{"formula": "CdGeO6Te", "sg": "P312", "xc": "LDA", "average electron effective mass [m_e]": 0.27}